According to optB88-vdW//rev-vdW-DF2, a layer of N atoms on the Al/Cu-terminated (001) facet of η2-CuAl (lattice axes ordered b < c < a) (supercell area of 1.23 nm²) (remark: not checked against measurements; the surface itself rearranges; lies above a mixture of thinner and denser layers in rev-vdW-DF2) has an adsorbate formation energy averaged over the layer, 2.4 nm⁻², with the chemical potential set by N2(g) of -0.72 eV, an adsorbate formation energy averaged over the layer, 4.1 nm⁻², with the chemical potential set by N2(g) of -0.81 eV and an adsorbate formation energy averaged over the layer, 6.5 nm⁻², with the chemical potential set by N2(g) of -0.91 eV. According to RPBE//rev-vdW-DF2, N/RuAl(110) adlayer system with atomic N on the mixed Al/Ru termination (supercell area of 1.01 nm²) (remark: not checked against measurements; the surface itself rearranges; at best metastable in rev-vdW-DF2; may be far too high, as forms that rebuild the surface were set aside) has an adsorbate formation energy averaged over the layer, 13.8 nm⁻², with the chemical potential set by N2(g) of 0.43 eV. At the optB88-vdW//rev-vdW-DF2 level, an adlayer of HfCp on Hf/N-terminated HfN(100) (supercell area of 1.54 nm²) (remark: not checked against measurements; lies above a mixture of thinner and denser layers in rev-vdW-DF2) shows an E_f per adsorbate at 1.3 nm⁻² (average, referenced to Hf(s), CH4(g) and H2(g)) of 4.49 eV, an E_f per adsorbate at 1.9 nm⁻² (average, referenced to Hf(s), CH4(g) and H2(g)) of 4.19 eV and an E_f per adsorbate at 3.2 nm⁻² (average, referenced to Hf(s), CH4(g) and H2(g)) of 4.08 eV. At the optB88-vdW//rev-vdW-DF2 level, an adlayer of atomic Cl on Al/Cu-terminated θ-CuAl2(101) (supercell area of 1.41 nm²) (remark: not checked against measurements; the surface itself rearranges) shows an adsorbate formation energy averaged over the layer, 7.1 nm⁻², with the chemical potential set by Cl2(g) of -2.28 eV, an adsorbate formation energy averaged over the layer, 8.5 nm⁻², with the chemical potential set by Cl2(g) of -2.21 eV and an adsorbate formation energy averaged over the layer, 9.9 nm⁻², with the chemical potential set by Cl2(g) of -2.15 eV. According to rev-vdW-DF2, atomic C adlayer on Al-terminated Ni2Al3(10-11) (supercell area of 1.21 nm²) (remark: not checked against measurements; lies above a mixture of thinner and denser layers in rev-vdW-DF2) has an E_form per adsorbate (mean, 5.0 nm⁻², reference states CH4(g), H2(g)) of 1.70 eV. At the optB88-vdW//rev-vdW-DF2 level, NH2 on Ti5Si3(0001) with mixed Si/Ti termination (supercell area of 1.44 nm²) (remark: not checked against measurements; the program warned about an electronic state) shows an E_form per adsorbate (mean, 0.7 nm⁻², reference states NH3(g), H2(g)) of -1.59 eV, an E_form per adsorbate (mean, 2.8 nm⁻², reference states NH3(g), H2(g)) of -1.37 eV, an E_form per adsorbate (mean, 4.2 nm⁻², reference states NH3(g), H2(g)) of -1.13 eV, an E_form per adsorbate (mean, 6.9 nm⁻², reference states NH3(g), H2(g)) of -0.85 eV, an E_form per adsorbate (mean, 8.3 nm⁻², reference states NH3(g), H2(g)) of -0.75 eV and an E_form per adsorbate (mean, 9.7 nm⁻², reference states NH3(g), H2(g)) of -0.63 eV.